r2SCAN+rVV10 run on a shorted capacitor of wurtzite AlN (0001) between Al(111) electrodes, 8 cation planes thick, fcc Al strained to fit the film, abrupt single-domain model, polarized from bottom to top, with one N vacancy in the outermost layer at the bottom interface, one per 58 Å², neutral cell (remark: not checked against measurements; an electrode reconstructed) finished: distance from the vacancy to the nearest N atom after relaxation = 2.94 Å, distance from the vacancy to the nearest Al atom after relaxation = 1.78 Å